Computed values

gaseous WF4, name: tungsten tetrafluoride by CCSD(T)//ωB97X-D3(BJ) (remark: not checked against measurements) -> first vertical ionization energy 10.00 eV, adiabatic IE 9.10 eV, vertical electron affinity 1.40 eV, EA_ad 2.05 eV, VDE of the anion 2.48 eV
gaseous WCl(NH2), name: amidochlorotungsten by ωB97M-V//ωB97X-D3(BJ) (remark: not checked against measurements; a ground state's spin is unsure) -> first vertical ionization energy 7.85 eV, adiabatic IE 7.28 eV, vertical electron affinity 1.20 eV, EA_ad 1.38 eV
gaseous ZrF(OH)3, name: fluorotrihydroxozirconium by B2GP-PLYP-D3(BJ)//ωB97X-D3(BJ) (remark: not checked against measurements) -> first vertical ionization energy 11.40 eV, adiabatic IE 10.88 eV
gaseous FeCpMe(CO), name: carbonyl(cyclopentadienyl)(methyl)iron by r2SCAN-D4//ωB97X-D3(BJ) (remark: not checked against measurements) -> first vertical ionization energy 7.41 eV, vertical electron affinity 0.96 eV, EA_ad 1.27 eV, VDE of the anion 1.31 eV
gaseous Ir(OH)2, name: dihydroxoiridium by ωB97M-V//ωB97X-D3(BJ) (remark: not checked against measurements; a ground state's spin is unsure; spin-contaminated) -> first vertical ionization energy 9.07 eV, adiabatic IE 8.63 eV, vertical electron affinity 1.50 eV, EA_ad 1.88 eV
gaseous Ta(NEt)H3, name: (ethylimido)trihydridotantalum by CCSD(T)//ωB97X-D3(BJ) (remark: not checked against measurements) -> first vertical ionization energy 10.02 eV, adiabatic IE 9.53 eV, vertical electron affinity 0.40 eV, EA_ad 0.70 eV, VDE of the anion 0.97 eV
gaseous Te(OMe)2, name: dimethoxotellurium by r2SCAN-D4//ωB97X-D3(BJ) (remark: not checked against measurements) -> first vertical ionization energy 8.05 eV, adiabatic IE 7.76 eV, EA_ad 1.34 eV, VDE of the anion 2.52 eV
gaseous Ga(SH), name: (sulfanyl)gallium by PBE0-D3(BJ)//ωB97X-D3(BJ) (remark: not checked against measurements) -> first vertical ionization energy 8.81 eV, adiabatic IE 8.81 eV, vertical electron affinity 0.26 eV, EA_ad 0.35 eV, VDE of the anion 0.39 eV
gaseous Ti(NMe2)4, name: tetrakis(dimethylamido)titanium (TDMAT) by ωB97M-V//ωB97X-D3(BJ) (remark: not checked against measurements) -> first vertical ionization energy 7.50 eV, adiabatic IE 6.81 eV, EA_ad 0.54 eV, VDE of the anion 1.06 eV
gaseous H2NO, name: aminoxyl radical by ωB97M-V//ωB97X-D3(BJ) (remark: not checked against measurements) -> first vertical ionization energy 9.63 eV, adiabatic IE 9.19 eV, EA_ad 0.08 eV, VDE of the anion 0.66 eV
gaseous CuO2, name: copper dioxide by CCSD(T)//ωB97X-D3(BJ) (remark: not checked against measurements; a ground state's spin is unsure) -> first vertical ionization energy 10.67 eV, AIE (cation rearranges) 10.35 eV, vertical electron affinity 3.54 eV, EA_ad 3.54 eV
gaseous Hf(NMe2)(OH)2, name: (dimethylamido)dihydroxohafnium by r2SCAN-D4//ωB97X-D3(BJ) (remark: not checked against measurements) -> first vertical ionization energy 6.24 eV, adiabatic IE 6.02 eV, vertical electron affinity 0.11 eV, EA_ad 0.25 eV, VDE of the anion 0.68 eV
gaseous LaCl2(SMe), name: dichloro(methanethiolato)lanthanum by r2SCAN-D4//ωB97X-D3(BJ) (remark: not checked against measurements) -> first vertical ionization energy 9.00 eV, AIE (cation rearranges) 8.17 eV, vertical electron affinity 1.24 eV, EA_ad 1.33 eV, VDE of the anion 1.40 eV
gaseous InH2(NH2), name: amidodihydridoindium by r2SCAN-D4//ωB97X-D3(BJ) (remark: not checked against measurements) -> first vertical ionization energy 9.13 eV, adiabatic IE 8.44 eV, EA_ad 0.45 eV, VDE of the anion 1.09 eV
gaseous Al(O2CH)3, name: tris(formato)aluminium by B2GP-PLYP-D3(BJ)//ωB97X-D3(BJ) (remark: not checked against measurements; an electronic state is unsure) -> first vertical ionization energy 12.18 eV
gaseous WOCl4(NCMe), name: (acetonitrile)tetrachlorooxotungsten by ωB97M-V//ωB97X-D3(BJ) (remark: not checked against measurements) -> first vertical ionization energy 10.48 eV, adiabatic IE 9.54 eV, vertical electron affinity 2.96 eV, adiabatic electron affinity (AEA) with the anion as a loose complex of fragments 3.59 eV, vertical detachment energy (VDE) of the anion as a loosely bound fragment complex 4.46 eV
gaseous Sn(OH)(OiPr), name: hydroxo(isopropoxo)tin by CCSD(T)//ωB97X-D3(BJ) (remark: not checked against measurements) -> first vertical ionization energy 9.52 eV, adiabatic IE 8.97 eV, vertical electron affinity 0.40 eV, EA_ad 0.62 eV, VDE of the anion 0.99 eV
gaseous AlH(iBu), name: hydrido(isobutyl)aluminium by PBE0-D3(BJ)//ωB97X-D3(BJ) (remark: not checked against measurements) -> first vertical ionization energy 7.15 eV, vertical electron affinity 0.52 eV, EA_ad 0.93 eV, VDE of the anion 1.19 eV
gaseous SiMe3(OH), name: hydroxytrimethylsilane by B2GP-PLYP-D3(BJ)//ωB97X-D3(BJ) (remark: not checked against measurements) -> first vertical ionization energy 10.23 eV, adiabatic IE 9.32 eV
gaseous Zn(OSiMe3)2, name: bis(trimethylsiloxo)zinc by PBE0-D3(BJ)//ωB97X-D3(BJ) (remark: not checked against measurements) -> first vertical ionization energy 9.07 eV, adiabatic IE 8.82 eV, EA_ad 0.74 eV, VDE of the anion 2.29 eV
gaseous Mo(MeCp)(CO)2, name: dicarbonyl(methylcyclopentadienyl)molybdenum by r2SCAN-D4//ωB97X-D3(BJ) -> first vertical ionization energy 7.09 eV
gaseous OsI3, name: osmium triiodide by r2SCAN-D4//ωB97X-D3(BJ) (remark: not checked against measurements) -> first vertical ionization energy 7.99 eV, adiabatic IE 7.75 eV, EA_ad 2.94 eV
gaseous NClBr, name: bromochloronitrogen by r2SCAN-D4//ωB97X-D3(BJ) (remark: not checked against measurements) -> first vertical ionization energy 9.89 eV, adiabatic IE 9.81 eV, vertical electron affinity 1.50 eV, adiabatic electron affinity (AEA) with the anion as a loose complex of fragments 2.27 eV, vertical detachment energy (VDE) of the anion as a loosely bound fragment complex 3.73 eV
gaseous SiCpH, name: (cyclopentadienyl)hydridosilicon by CCSD(T)//ωB97X-D3(BJ) (remark: not checked against measurements) -> first vertical ionization energy 8.40 eV, adiabatic IE 7.51 eV, vertical electron affinity 0.13 eV, EA_ad (rearranged anion structure) 0.56 eV, anion VDE (rearranged anion structure) 1.14 eV
gaseous CoCl2(NH2), name: amidodichlorocobalt by CCSD(T)//ωB97X-D3(BJ) (remark: not checked against measurements) -> first vertical ionization energy 9.89 eV, adiabatic IE 9.71 eV, vertical electron affinity 3.27 eV, EA_ad 3.50 eV
gaseous MoO2(OiPr), name: isopropoxodioxomolybdenum by B2GP-PLYP-D3(BJ)//ωB97X-D3(BJ) (remark: not checked against measurements) -> first vertical ionization energy 8.35 eV, adiabatic IE 8.09 eV, vertical electron affinity 1.42 eV, EA_ad 1.68 eV, VDE of the anion 1.77 eV
gaseous SeF4, name: selenium tetrafluoride by B2GP-PLYP-D3(BJ)//ωB97X-D3(BJ) (remark: not checked against measurements) -> first vertical ionization energy 13.23 eV, adiabatic IE 12.46 eV, vertical electron affinity 0.46 eV, VDE of the anion 4.41 eV
gaseous BMe2(OEt), name: ethoxydimethylborane by PBE0-D3(BJ)//ωB97X-D3(BJ) (remark: not checked against measurements) -> first vertical ionization energy 10.03 eV, adiabatic IE 9.27 eV
gaseous P(OH), name: hydroxophosphorus by ωB97M-V//ωB97X-D3(BJ) (remark: not checked against measurements) -> first vertical ionization energy 8.51 eV, adiabatic IE 8.28 eV, vertical electron affinity 0.49 eV, EA_ad 0.62 eV, VDE of the anion 0.74 eV
gaseous Mo(NtBu)Cl, name: (tert-butylimido)chloromolybdenum by B2GP-PLYP-D3(BJ)//ωB97X-D3(BJ) (remark: not checked against measurements; spin-contaminated) -> first vertical ionization energy 7.98 eV, adiabatic IE 7.32 eV, vertical electron affinity 1.23 eV, EA_ad 1.34 eV, VDE of the anion 1.39 eV
gaseous InOCl, name: chlorooxoindium by B2GP-PLYP-D3(BJ)//ωB97X-D3(BJ) (remark: not checked against measurements) -> first vertical ionization energy 9.85 eV, adiabatic IE 9.62 eV, vertical electron affinity 1.00 eV, EA_ad 1.77 eV, VDE of the anion 3.19 eV
gaseous InMe2(acac), name: (acetylacetonato)dimethylindium by B2GP-PLYP-D3(BJ)//ωB97X-D3(BJ) (remark: not checked against measurements) -> first vertical ionization energy 8.42 eV, adiabatic IE 7.93 eV, EA_ad 0.12 eV, VDE of the anion 0.50 eV